{"compound": "ZrSnW2N6", "space_group": "P1", "method": "r²SCAN+rVV10", "volume [Å^3/atom]": 11.8}
{"compound": "BiGaO3", "space_group": "C2/c", "method": "r²SCAN", "shear modulus [GPa]": 69, "elastic modulus [GPa]": 175}
{"compound": "ZrVGe2", "space_group": "Pbam", "method": "r²SCAN", "E_form [eV atom⁻¹]": -0.63}
{"compound": "YFe3Al2", "space_group": "P6/mmm", "method": "r²SCAN", "remark": "the magnetic order is undecided", "maximum local magnetic moment [Bohr magnetons]": 2.47, "J_s [T]": 0.71, "spin polarization ratio at the Fermi energy (absolute value) [%]": 43, "E(lowest non-FM order) − E(FM) [meV per magnetic atom]": 2}
{"compound": "ZrTi2C", "space_group": "P-3m1", "method": "r²SCAN", "ρ_calc [g/cm^3]": 5.28, "ΔE vs. competing phases [meV per atom]": 32, "cohesive energy per atom [eV atom⁻¹]": 6.20, "density of states at the Fermi energy [per eV per atom]": 0.70}
{"compound": "Cu4WSe5", "space_group": "P3", "method": "r²SCAN+rVV10", "net magnetic moment μ [μB/atom]": 0.00}
{"compound": "Zn3MoO6", "space_group": "R3", "method": "HSE06", "calculated minimum vertical gap between the valence and conduction bands [eV]": 3.23}
{"compound": "Mn2AlGe", "space_group": "P4/mmm", "method": "r²SCAN", "ρ_calc [g/cm^3]": 6.30, "ΔE vs. competing phases [meV per atom]": 41, "cohesive energy per atom [eV atom⁻¹]": 3.68, "density of states at the Fermi energy [per eV per atom]": 0.55}
{"compound": "Co3NiAlSi3", "space_group": "P1", "system": "(01-1) surface, no spin", "method": "r²SCAN", "surface energy σ [J m-2]": 2.20}
{"compound": "Cr4AlB4", "space_group": "Immm", "system": "spin polarisation off", "method": "r²SCAN", "ρ_calc [g/cm^3]": 5.83, "cohesive energy per atom [eV atom⁻¹]": 5.12, "density of states at the Fermi energy [per eV per atom]": 0.327}
{"compound": "CuGaGeP3", "space_group": "P-1", "method": "r²SCAN+rVV10", "volume [Å^3/atom]": 18.8}
{"compound": "Ni7Fe10O24", "space_group": "C2/m", "method": "r²SCAN+U", "ρ_calc [g/cm^3]": 5.26, "ΔE vs. competing phases [meV per atom]": 52, "density of states at the Fermi energy [per eV per atom]": 0.20}